Computed values

We ran HSE06 on r2SCAN+rVV10 geometries on a free-standing (112) film of 6 cation layers cut from anatase (I41/amd) TiO2 (with 1 HF taken up on each face per 29 Å² cell) (remark: not checked against measurements; these methods wrongly put other TiO2 phases below rutile) and found that its formation energy from bulk rutile (P42/mnm) and free HF molecules at 0 K is -68.1 meV per cation and its relative energy of the corresponding bulk phase (bulk rutile, P42/mnm, taken as zero) is -91.7 meV per cation.